Calculated properties

## Ti2N2O (I4/mmm)
DFT (r2SCAN) results
softest optical mode frequency at q = 0 (negative if unstable): 205.2 cm⁻¹

## NbSe2, sheet
PET-MAD-S 1.6 (machine-learned potential) results
softest optical mode frequency at q = 0 (negative if unstable): 111.8 cm⁻¹

## monoclinic gallium aluminum arsenide Ga5AlAs6 (Cm)
GFN1-xTB (tight binding) results
softest optical mode frequency at q = 0 (negative if unstable): 45.37 cm⁻¹

## hexagonal ordered Cd0.5Zn0.5Se (P63mc), +1.5% biaxial strain in the (0001) plane
DFT-PBEsol results
softest optical mode frequency at q = 0 (negative if unstable): 29.89 cm⁻¹

## cubic cesium lithium molybdenum selenide CsLiMoSe4 (F-43m)
LDA+U results
softest optical mode frequency at q = 0 (negative if unstable): -45.56 cm⁻¹

## 1T-titanium diselenide, -2.4% biaxial strain in the (0001) plane
r2SCAN+rVV10 results
softest optical mode frequency at q = 0 (negative if unstable): 144.9 cm⁻¹

## PdPt2Ni (Pmmm)
SevenNet-l3i5 (machine-learned potential) results
softest optical mode frequency at q = 0 (negative if unstable): 75.78 cm⁻¹

## orthorhombic gallium aluminum arsenide Ga2AlAs3 (Imm2), +3% uniaxial strain along [010]
PET-OMAD-S (machine-learned potential) results
softest optical mode frequency at q = 0 (negative if unstable): 73.12 cm⁻¹

## graphite (carbon) (P63/mmc), -2.4% biaxial strain in the (0001) plane, other dimensions held
rev-vdW-DF2 results
softest optical mode frequency at q = 0 (negative if unstable): 46.29 cm⁻¹

## tetragonal lanthanum boride LaB2 (I4/mmm)
DFT-PBE results
softest optical mode frequency at q = 0 (negative if unstable): 138.0 cm⁻¹

## rhombohedral ordered ScIn0.5Al0.5O3 (R3), at 4 GPa
DFT (r2SCAN) results
softest optical mode frequency at q = 0 (negative if unstable): 176.5 cm⁻¹
average high-frequency dielectric constant: 4.077
n_avg (long-wavelength limit, mean over directions): 2.019
optical anisotropy Δn (ne − no): -0.057

## hexagonal Sn2CGe (P-6m2)
DFT (LDA) results
softest optical mode frequency at q = 0 (negative if unstable): -177.5 cm⁻¹